{"formula": "hexagonal Nb₂Al", "sg": "P6₃/mmc", "xc": "DFT-PBEsol", "cell volume per atom [Å^3/atom]": 16.8}
{"formula": "RuIr", "sg": "P4/mmm", "xc": "DFT-PBE", "basal-plane ρλ [10⁻¹⁶ Ω m²]": 3.920, "c-axis resistivity scaling figure of merit (ρ0λ) [10⁻¹⁶ Ω m²]": 4.061, "Hill-averaged Poisson ratio": 0.224, "aggregate compressional wave velocity VP [km/s]": 6.065, "vt (polycrystal) [km/s]": 3.618, "θD from the mean sound velocity [K]": 493.1}
{"formula": "trigonal Al₂InP₃(112̄0) surface", "sg": "P3m1", "case": "6.0 Å film", "xc": "DFT (LDA)", "E_vac − E_CBM [eV]": 5.11}
{"formula": "monoclinic Al₅Mg", "sg": "P2/m", "xc": "DFT-PBE", "cell parameter a [Å]": 5.065, "b [Å]": 2.932, "cell parameter along the c axis [Å]": 7.040, "theoretical density [g/cc]": 2.529, "mean nearest-neighbor separation [Å]": 2.852, "average distance between Mg and its 12 nearest neighbours [Å]": 2.932}
{"formula": "CoNiGeSi", "sg": "Pmc21", "case": "(010) surface, 11.5 Å film", "xc": "DFT-PBE", "remark": "doubtful: it includes the strain energy of another functional's geometry", "γ_surf [J/m2]": 2.17}
{"formula": "rhombohedral perovskite AlBiO₃", "xc": "revPBE", "CBM effective mass [mₑ]": 0.42}
{"formula": "orthorhombic PbSe", "sg": "Cmcm", "case": "sheet, 1 layer", "observed": "bulk PbSe (rocksalt, Fm-3m): smallest direct gap 0.29 eV (300 K, direct)", "xc": "HSE06@PBE", "calculated min. direct gap [eV]": 1.904}
{"formula": "monoclinic ordered CoSi₀.₂₅Ge₀.₇₅", "sg": "Cm", "xc": "DFT-PBEsol", "minimum interatomic distance [Å]": 2.300}